Task: estimate the DFT (PBEsol) result for the (11-20) surface of InAlBP3 (P3m1) (5.6 Å film).
Answer: surface energy 0.42 J m-2

Task: estimate the DFT (PBEsol) result for the (010) surface of V5Co (Cmmm) (6.1 Å film).
Answer: surface energy 3.21 J m-2

Task: estimate the DFT (PBEsol) result for the Au2Al(0 0 1) surface (Pnma, #62) (17.7 Å film).
Answer: surface energy 1.37 J m-2

Task: estimate the HSE06 hybrid DFT result for the (10-10) surface of La6GaSb2 (P-62m) (7.4 Å film) (remark: doubtful: it includes the strain energy of another functional's geometry).
Answer: surface energy 0.85 J m-2

Q: What does r2SCAN meta-GGA give for the MnHgTe2(11-20) surface (R-3m, #166) (7.6 Å film) (remark: doubtful: it includes the strain energy of another functional's geometry)?
A: The surface energy is 0.35 J m-2.

Q: What does PET-MAD-S 1.6 (machine-learned potential) give for the PtIn5(1 0 0) surface (I4/mcm, #140) (3.5 Å film)?
A: The surface energy is 0.66 J m-2.

Task: estimate the PET-OMAD-S (machine-learned potential) result for the (11-20) surface of Ba3Au (R-3m) (9.2 Å film).
Answer: surface energy 0.31 J m-2

Task: estimate the HSE12 result for the AlAsO4(1 0 0) surface (Cmmm, #65) (15.0 Å film) (remark: doubtful: it includes the strain energy of another functional's geometry).
Answer: surface energy 2.83 J m-2

Q: What does PET-OMat-S (machine-learned potential) give for the Ca2SiS4(0 0 1) surface (Fddd, #70) (11.2 Å film)?
A: The surface energy is 0.36 J m-2.

Q: What does HSEsol give for the orthorhombic Pt3Si(1 0 0) surface (8.3 Å film) (remark: doubtful: it includes the strain energy of another functional's geometry)?
A: The surface energy is 2.02 J m-2.

Task: estimate the r2SCAN meta-GGA result for the BaPdSbO6(11-20) surface (P312, #149) (5.3 Å film).
Answer: surface energy 1.05 J m-2

Q: What does DFT (PBEsol) give for the Mg2Y3Au3Zn(0 1 0) surface (Amm2, #38) (13.0 Å film)?
A: The surface energy is 1.36 J m-2.